Simulation summary

tetragonal Ni2ScZn (P4/mmm); MS0; volume 13 Å³ per atom